First-principles data

When SnGeS$_{3}$ [P2$_{1}$/m] is calculated with rev-vdW-DF2, the energy above the convex hull of competing phases is 38 meV per atom.

We ran DFT (r2SCAN) on Al$_{6}$ON$_{3}$ [P3m1] and found that its energy above the convex hull of competing phases is 72 meV per atom and its cohesive energy of the solid is 5.33 eV atom⁻¹.

We ran r2SCAN+rVV10 on MgTe [P$\bar{3}$m1] and found that its energy above the convex hull of competing phases is 426 meV per atom.

When Ni$_{5}$SiB$_{2}$ [I4/mcm] is calculated with DFT (r2SCAN), the energy above the convex hull of competing phases is 31 meV per atom and the DOS at E$_{F}$ is 0.45 per eV per atom.

When ZrW$_{2}$B$_{6}$ [R$\bar{3}$m] is calculated with DFT (r2SCAN) (remark: with spin-orbit coupling), the energy above the convex hull of competing phases is 46 meV per atom.

When TaNb$_{2}$O$_{5}$ [R$\bar{3}$] is calculated with DFT (r2SCAN), the energy above the convex hull of competing phases is 17 meV per atom and the cohesive energy of the solid is 7.09 eV atom⁻¹.

When Cs$_{6}$Ba$_{2}$CaI$_{12}$ [R$\bar{3}$] is calculated with DFT (r2SCAN), the energy above the convex hull of competing phases is 21 meV per atom.

When Al$_{3}$CO$_{2}$ [P3] is calculated with r2SCAN+rVV10, the energy above the convex hull of competing phases is 122 meV per atom.

We ran DFT (r2SCAN) on MnV$_{11}$N$_{6}$H$_{2}$ [Pm] and found that its energy above the convex hull of competing phases is 44 meV per atom and its DOS at E$_{F}$ is 0.52 per eV per atom.

We ran r2SCAN+rVV10 on Ag2Be2SnS5 [P1] and found that its energy above the convex hull of competing phases is 49 meV per atom.

When Tl5PbSi3 [P21/m] is calculated with DFT (r2SCAN), the energy above the convex hull of competing phases is 33 meV per atom and the DOS at E$_{F}$ is 0.32 per eV per atom.

When Nb$_{3}$Cr [Pm$\bar{3}$n] is calculated with DFT (r2SCAN), the energy above the convex hull of competing phases is 98 meV per atom and the DOS at E$_{F}$ is 1.04 per eV per atom.

We ran r2SCAN+U on Fe3O4 [P21/m] and found that its energy above the convex hull of competing phases is 35 meV per atom.

We ran DFT (r2SCAN) on Hf$_{3}$V$_{2}$C$_{2}$ [I4/mmm] and found that its energy above the convex hull of competing phases is 72 meV per atom.

We ran r2SCAN+rVV10 on Tm$_{2}$GeTe$_{4}$ [P2/c] and found that its energy above the convex hull of competing phases is 74 meV per atom.

We ran DFT (r2SCAN) on LiNbFe$_{2}$P$_{2}$ [Pmma] and found that its energy above the convex hull of competing phases is 50 meV per atom and its DOS at E$_{F}$ is 0.41 per eV per atom.

When Mo$_{3}$Al$_{4}$B$_{2}$ [C2/m] is calculated with DFT (r2SCAN), the energy above the convex hull of competing phases is 197 meV per atom, the cohesive energy of the solid is 5.10 eV atom⁻¹ and the DOS at E$_{F}$ is 0.52 per eV per atom.

We ran DFT (r2SCAN) on Co5Pd8S14 [C222] and found that its energy above the convex hull of competing phases is 68 meV per atom and its DOS at E$_{F}$ is 0.27 per eV per atom.

We ran DFT (r2SCAN) on Fe$_{4}$Ni$_{2}$Pt [P4/mmm] and found that its energy above the convex hull of competing phases is 19 meV per atom.

When ScMgNi5 [P1] is calculated with DFT (r2SCAN), the energy above the convex hull of competing phases is 25 meV per atom, the cohesive energy of the solid is 4.44 eV atom⁻¹ and the DOS at E$_{F}$ is 0.74 per eV per atom.

When Ba2WS5 [Pnma] is calculated with DFT (r2SCAN), the energy above the convex hull of competing phases is 26 meV per atom.

When Bi$_{2}$ZnTiO$_{6}$ [Cm] is calculated with r2SCAN+D4, the energy above the convex hull of competing phases is 167 meV per atom.

When Ga3P4 [Cm] is calculated with r2SCAN+rVV10, the energy above the convex hull of competing phases is 40 meV per atom.

We ran DFT (r2SCAN) on Cr$_{2}$CN [C2/m] and found that its energy above the convex hull of competing phases is 143 meV per atom and its DOS at E$_{F}$ is 0.65 per eV per atom.